Calculated properties

Q: What does rev-vdW-DF2 give for a neutral vacant Se site (Va_{Se}) in NbBSe (R-3m, No. 166) (simulation box of 24 atoms)?
A: The density of states within about 0.4 eV of the Fermi energy is 0.270 states/eV per atom.

Q: What does vdW-DF3-opt2 give for NaPd3Ge2 (Imma, No. 74)?
A: The density of states within about 0.4 eV of the Fermi energy is 0.268 states/eV per atom.

Q: What does vdW-DF-cx give for Y2Ir3AuSi4 (C222, No. 21)?
A: The density of states within about 0.4 eV of the Fermi energy is 0.526 states/eV per atom.

Task: estimate the HSE06 hybrid DFT result for a substitutional Fe impurity at the Cu site (Fe_{Cu}) in PdCu2In (P4/mmm, No. 123) (1 out of 16).
Answer: density of states within about 0.4 eV of the Fermi energy 0.295 states/eV per atom, spin polarization P close to the Fermi level -1.40 %, net spin magnetisation per cell 3.048 μB and largest atomic spin magnetic moment 3.455 μB